F_i at the TiC(111)/4H-SiC(0001) interface, 3.05 × 10¹⁴ atoms per square centimeter by hybrid DFT (HSE06) (remark: a lone dopant may differ; an idealized interface; the same calculation in r2SCAN failed its lab check on Si and Ge) → change in n-type Schottky barrier height (doped − undoped) -0.41 eV
germanium substitution for gallium at the NiAl(001)/GaAs(001) interface, 1.56 × 10¹⁴ atoms per square centimeter by DFT (r2SCAN) (remark: an idealized interface; this method failed its lab check on Si and Ge) → change in n-type Schottky barrier height (doped − undoped) -0.36 eV
P_Si substitutional impurity at the TiN(111)∥Si(111) interface, 1.95 × 10¹⁴ atoms per square centimeter by DFT (r2SCAN) (remark: an idealized interface; this method failed its lab check) → change in n-type Schottky barrier height (doped − undoped) -0.05 eV
P-for-Si substitution at the TiSi2(010)/Si(001) interface, TiSi2 in the C54 phase, 1.35 × 10¹⁴ atoms per square centimeter by DFT (r2SCAN) (remark: a nearly equal site gives another shift; an idealized interface; this method failed its lab check) → change in n-type Schottky barrier height (doped − undoped) 0.00 eV
oxygen interstitial at the NiSi(212)/Si(001) interface, 1.69 × 10¹⁴ atoms per square centimeter by DFT (r2SCAN) (remark: another sort of site lies lower; an idealized interface; this method failed its lab check) → change in n-type Schottky barrier height (doped − undoped) -0.04 eV
As substituting for Ge or Si at the C49-TiSi2(010)/Si0.5Ge0.5(001) interface, 1.62 × 10¹⁴ atoms per square centimeter by DFT (r2SCAN) (remark: an idealized interface; this method failed its lab check) → change in n-type Schottky barrier height (doped − undoped) 0.09 eV
sulfur replacing silicon at the interface between TiSi(001) and Si(111), 0.49 × 10¹⁴ atoms per square centimeter by DFT (r2SCAN) (remark: an idealized interface; this method failed its lab check) → change in n-type Schottky barrier height (doped − undoped) -0.03 eV
Pt in place of W at the interface of WSi2(110) on Si(111), 1.95×10¹⁴ per cm² by hybrid DFT (HSE06) (remark: another sort of site lies lower; a lone dopant may differ; an idealized interface; the same calculation in r2SCAN failed its lab check) → change in n-type Schottky barrier height (doped − undoped) -0.01 eV
O in place of N at the interface of TiN(111) on GaN(10-10), 0.76×10¹⁴ per cm² by DFT (r2SCAN) (remark: an idealized interface; this method failed its lab check on Si and Ge) → change in n-type Schottky barrier height (doped − undoped) -0.01 eV
Sb in place of N at the interface of Pd(001) on GaN(0001), 0.71×10¹⁴ per cm² by DFT (r2SCAN) (remark: an idealized interface; this method failed its lab check on Si and Ge) → change in n-type Schottky barrier height (doped − undoped) -0.12 eV
tin replacing silicon at the interface between TiSi(010) and Si(110), 0.8 × 10¹⁴ atoms per square centimeter by DFT (r2SCAN) (remark: an idealized interface; this method failed its lab check) → change in n-type Schottky barrier height (doped − undoped) 0.03 eV
Ge occupying the Si site at the junction of C49 TiSi2(010) with Si(001), 1.69 × 10¹⁴ atoms per square centimeter by DFT (r2SCAN) (remark: an idealized interface; this method failed its lab check) → change in n-type Schottky barrier height (doped − undoped) 0.01 eV
gallium replacing germanium at the interface between TiGe2(010) and Ge(001), 1.24 × 10¹⁴ atoms per square centimeter by hybrid DFT (HSE06) (remark: an idealized interface; the same calculation in r2SCAN failed its lab check) → change in n-type Schottky barrier height (doped − undoped) 0.10 eV
germanium replacing silicon at the interface between NiSi(100) and Si(111), 1.3 × 10¹⁴ atoms per square centimeter by DFT (r2SCAN) (remark: an idealized interface; this method failed its lab check) → change in n-type Schottky barrier height (doped − undoped) -0.01 eV
chlorine interstitial at the interface between type-A NiSi2(111) and Si(111), 1.95 × 10¹⁴ atoms per square centimeter by DFT (r2SCAN) (remark: another sort of site lies lower; an idealized interface; this method failed its lab check) → change in n-type Schottky barrier height (doped − undoped) 0.01 eV
Zr-for-Ti substitution at the TiSi2(311)/Si(111) interface, TiSi2 in the C54 phase, 1.3 × 10¹⁴ atoms per square centimeter by DFT (r2SCAN) (remark: an idealized interface; this method failed its lab check) → change in n-type Schottky barrier height (doped − undoped) 0.00 eV
In in place of Si at the interface of CoSi(001) on Si(001), 1.35×10¹⁴ per cm² by hybrid DFT (HSE06) (remark: an idealized interface; the same calculation in r2SCAN failed its lab check) → change in n-type Schottky barrier height (doped − undoped) 0.26 eV
gallium replacing silicon at the interface between WSi2(110) and Si(111), 1.95 × 10¹⁴ atoms per square centimeter by DFT (r2SCAN) (remark: a nearly equal site gives another shift; an idealized interface; this method failed its lab check) → change in n-type Schottky barrier height (doped − undoped) 0.26 eV
Pt impurity at the Ni site of the NiSi(001)/Si(001) heterointerface, 0.56 × 10¹⁴ atoms per square centimeter by DFT (r2SCAN) (remark: an idealized interface; this method failed its lab check) → change in n-type Schottky barrier height (doped − undoped) 0.00 eV
carbon replacing germanium at the interface between NiGe(010) and Ge(001), 1.55 × 10¹⁴ atoms per square centimeter by hybrid DFT (HSE06) (remark: a coarse k-mesh; an idealized interface; the same calculation in r2SCAN failed its lab check) → change in n-type Schottky barrier height (doped − undoped) 0.00 eV
Ga in place of Si at the interface of NiSi(100) on Si(111), 0.65×10¹⁴ per cm² by DFT (r2SCAN) (remark: an idealized interface; this method failed its lab check) → change in n-type Schottky barrier height (doped − undoped) 0.04 eV
P_Si substitutional impurity at the PtSi(001)∥Si(001) interface, 0.84 × 10¹⁴ atoms per square centimeter by DFT (r2SCAN) (remark: the Fermi level reaches a band edge; an idealized interface; this method failed its lab check) → change in n-type Schottky barrier height (doped − undoped) -0.17 eV
In in place of Ga at the interface of ErAs(001) on GaAs(001), ending in As, 1.56×10¹⁴ per cm² by DFT (r2SCAN) (remark: the Fermi level reaches a band edge; an idealized interface; this method failed its lab check on Si and Ge) → change in n-type Schottky barrier height (doped − undoped) 0.00 eV
Se in place of Si at the interface of WSi2(110) on Si(001), 1.12×10¹⁴ per cm² by DFT (r2SCAN) (remark: an idealized interface; this method failed its lab check) → change in n-type Schottky barrier height (doped − undoped) -0.08 eV
Al in place of Si at the interface of ScSi(010) on Si(001), 0.42×10¹⁴ per cm² by DFT (r2SCAN) (remark: a nearly equal site gives another shift; the Fermi level reaches a band edge; an idealized interface; this method failed its lab check) → change in n-type Schottky barrier height (doped − undoped) 0.00 eV
bismuth replacing silicon at the interface between Ti5Si3(0001) and Si(111), 1.95 × 10¹⁴ atoms per square centimeter by hybrid DFT (HSE06) (remark: a nearly equal site gives another shift; this method puts another site lower; an idealized interface; the same calculation in r2SCAN failed its lab check) → change in n-type Schottky barrier height (doped − undoped) -0.27 eV
aluminum replacing germanium at the interface between NiGe(212) and Ge(001), 0.78 × 10¹⁴ atoms per square centimeter by DFT (r2SCAN) (remark: the Fermi level reaches a band edge; an idealized interface; this method failed its lab check) → change in n-type Schottky barrier height (doped − undoped) 0.01 eV
Ti(0001)/4H-SiC(0001) contact with Y substituted for Ti at the interface, 0.76 × 10¹⁴ atoms per square centimeter by DFT (r2SCAN) (remark: an idealized interface; this method failed its lab check on Si and Ge) → change in n-type Schottky barrier height (doped − undoped) 0.01 eV
phosphorus replacing germanium at the interface between PtGe2(100) and Ge(001), 1.55 × 10¹⁴ atoms per square centimeter by DFT (r2SCAN) (remark: the Fermi level reaches a band edge; a lone dopant may differ; an idealized interface; this method failed its lab check) → change in n-type Schottky barrier height (doped − undoped) 0.00 eV
CoSi2(001)/Si(001) contact with a half-monolayer Co interface layer and Sc dopant on the interfacial Co site, 1.69 × 10¹⁴ atoms per square centimeter by DFT (r2SCAN) (remark: another sort of site lies lower; a lone dopant may differ; an idealized interface; this method failed its lab check) → change in n-type Schottky barrier height (doped − undoped) -0.43 eV
TiN(111)/GaN(10-10) interface with Ge substituted for Ga, 3.03 × 10¹⁴ atoms per square centimeter by DFT (r2SCAN) (remark: a nearly equal site gives another shift; a lone dopant may differ; an idealized interface; this method failed its lab check on Si and Ge) → change in n-type Schottky barrier height (doped − undoped) -0.29 eV
aluminum substitution for indium at the TiN(001)/InP(001) interface, 1.43 × 10¹⁴ atoms per square centimeter by DFT (r2SCAN) (remark: the Fermi level reaches a band edge; an idealized interface; this method failed its lab check on Si and Ge) → change in n-type Schottky barrier height (doped − undoped) 0.02 eV